Simulation summary

When Sc on Zr's site next to a vacancy of O in monoclinic ZrO2 in P21/c (charge 0, spin 1/2, on the O site with 3 Zr at a mean 2.09 Å, about C1 symmetry, nucleus: Zr with 7 O at 2.06 to 2.27 Å, 3.4 Å from the atom with the most spin) is calculated with DD-PBE0 on HSE06 geometries (remark: hardly checked against measurements for such a metal; the orbital term is left out, and may be large; the isotropic part lacks core polarization), the axial ⁹¹Zr hyperfine coupling b (A∥ = a + 2b) is -0.43 MHz.

We ran DD-PBE0 on HSE06 geometries on a Rh_{Hf} center in HfZrO₄ (HZO) in #7 (polar orthorhombic phase, Hf and Zr in alternate (001) planes, charge -2, spin 1/2, about C1 symmetry, nucleus: Zr with 7 O at 1.96 to 2.29 Å, 3.49 Å from the atom with the most spin) (remark: hardly checked against measurements for such a metal; the isotropic part lacks core polarization) and found that its axial ⁹¹Zr hyperfine coupling b (A∥ = a + 2b) is -0.44 MHz.